Calculated properties

DFT-r2SCAN run on TiAl (space group P4/mmm), free-standing 2.31 nm thick (111) film, indices of the four-atom cell, 10 atomic layers, 300 K, current along [1-10] (remark: not checked against measurements; a lower magnetic state may have been missed; magnetic here, unlike the bulk, perhaps spuriously; functionals differ widely on its moments) finished: ballistic conductance per unit width for a Fermi level shift of -0.2 eV = 15.6 G₀/nm, ballistic conductance per unit width for a Fermi level shift of -0.1 eV = 16.8 G₀/nm, ballistic conductance per unit width for a Fermi level shift of +0.1 eV = 14.8 G₀/nm, ballistic conductance per unit width for a Fermi level shift of +0.2 eV = 14.3 G₀/nm
r²SCAN ΔSCF on r²SCAN+rVV10 geometries run on a-SiO2 (4.1 OH/nm²), N atom (in C11H24N3Zr; bonded to 2 C and Zr; N-C 1.44 Å, N-Zr 2.08 Å) of reacted ZrCp(NMe2)3 (turned into C11H24N3Zr (with H from the slab, on O)), coverage 0.69 per nm² (remark: not checked against measurements; one small patch, and a learned potential made the glass; the surface is metastable, as it has a lower form; other products may be lower) finished: ΔBE N 1s vs. isolated ZrCp(NMe2)3 molecule (N bonded to 2 C and Zr, 3-atom average) = -0.46 eV, initial-state part of the N 1s shift (relative to N bonded to 2 C and Zr in gaseous ZrCp(NMe2)3, a mean over 3 such atoms) = 0.07 eV, final-state (screening) part of the N 1s shift (relative to N bonded to 2 C and Zr in gaseous ZrCp(NMe2)3, a mean over 3 such atoms) = -0.53 eV
DFT-PBEsol run on Ru (space group P63/mmc), randomly placed Re atoms on Ru sites, 25.0 per 100 lattice sites finished: d_min(Re–Re) = 2.61 angstrom, minimum Re–Ru nearest-neighbor distance = 2.60 angstrom, d_min(Ru–Ru) = 2.61 angstrom
HSE06 on r²SCAN geometries run on amorphous phase of In-Ga-Zn-O with 2:1:1 cation stoichiometry, Zn atom (bonded to 4 O; 3.47 Å from the defect) at interstitial H (charge -1; as H on metal; nearest metals In at 1.8 Å, In at 1.9 Å, Zn at 2.7 Å, Zn at 3.0 Å and In at 3.2 Å) (remark: such values missed their lab check; a learned potential made the glass; usually not the lowest form at this charge) finished: ⁶⁷Zn quadrupole coupling constant (C_Q) = 29.9 MHz
r²SCAN+rVV10 run on (0001) face of beta-Si3N4 carrying 6.0 NH2 sites and 6.0 NH sites per nm², band of the scissor of NH2 bonded to Hf (one mode per cell) at the reacting site before the step N-Hf(NH2)(NEtMe)2* + NH3 → N-Hf(NH2)2(NEtMe)* + HNEtMe (earlier: Hf(NEtMe)4 binds at N-H and loses NEtMe as HNEtMe, then NH3 replaces the grafted group's NEtMe with NH2, releasing HNEtMe), 1.5 nm² cell (remark: not checked against measurements) finished: infrared intensity per cell for polarization perpendicular to the surface = 3.6 km/mol
DFT-r2SCAN run on V_N + H near the Al2O3/Al0.25Ga0.75N(0001) interface, 1.5 Å into the Al0.25Ga0.75N from interface 1, the Ga face, (0001), of Al0.25Ga0.75N against Al2O3 (remark: one site in one model; one charge is only metastable; includes a wider rearrangement of the stack; its depth differs with its charge; the same calculation in HSE06 missed its lab check) finished: ε(0/-1) − E_VBM, Al0.25Ga0.75N = 3.20 eV, ε(0/-2) − E_VBM, Al0.25Ga0.75N = 3.14 eV, ε(-1/-2) − E_VBM, Al0.25Ga0.75N = 3.09 eV
r²SCAN-D4//ωB97X-D3(BJ) run on the gas-phase protolysis SiH2ClOH + H2O → SiH2(OH)2 + HCl (remark: the same calculation in ωB97M-V missed its lab check on activation energies) finished: ΔH‡ (298 K, singlet path, vs. separated reactants) = 57.7 kJ/mol
HISS run on monoclinic hafnium oxide, Si incorporated on the Hf sublattice next to Nb incorporated on the Hf sublattice (SiHf–NbHf), net spin 2 μB at charge -1 and 1 μB at charge -2, in a metastable form at charge -2 (remark: this method missed its lab check) finished: (−/2−) double acceptor level above the valence band = 6.31 eV, (−/2−) double acceptor level below the conduction band = 0.27 eV
r²SCAN on r²SCAN+rVV10 geometries run on bare W(110) slab, C atom (bonded to H, 2 C and Hf, and to W of the surface) of intact adsorbed HfCp(NMe2)3, coverage 0.88 per nm² (remark: partly dissociated, with a bond stretched by over 18%) finished: ground-state Bader charge of C = -0.34 e, QTAIM charge of C in the presence of the core hole, including the hole's charge = -1.22 e, adsorbate Bader electron gain in the core-hole state (overstates charge transfer) = 0.90
r²SCAN+rVV10 run on 1T-PtS2 monolayer, free-standing, with adjacent upper-face and lower-face S vacancies at minimum separation and one Mo atom, at its deepest site (remark: at its deepest site the atom has taken the place of one Pt, which it pushed off; a lower state that displaces an atom of the sheet isn't counted) finished: perpendicular distance from the mid-plane of the sheet = 0.33 angstrom, Hirshfeld spin population of Mo, N↑ − N↓ = 1.67 μB
RPBE//rev-vdW-DF2 run on reaction SiH3CH3* → CH3* + SiH3* on Co/Si-terminated CoSi(100) precovered with 6.8 CH3 per nm², 1.17 nm² cell (remark: the layer rearranges into a higher form than its reference, and a lower one may exist; the reactant is unbound in this method, so this means little) finished: activation energy (E_a) relative to the adsorbed reactant state = 1.67 eV
ωB97X-D3(BJ) run on reactant complex of the gas-phase ligand exchange TiCpCl3 + AlH3 → TiHCl3 + AlH2Cp, singlet finished: ΔS with respect to the free reactants at 298 K and 1 bar = -170.2 J/(mol K), Ti–Al bond length (additional bond between the reactants) = 3.00 angstrom, order of the additional titanium-aluminum bond between the two reacting species from Mayer analysis = 0.25, Cl–Al bond length (additional bond between the reactants) = 2.22 angstrom, order of the additional chlorine-aluminum bond between the two reacting species from Mayer analysis = 0.72, Σq_Hirshfeld (atoms of reactant 1) = 0.08 e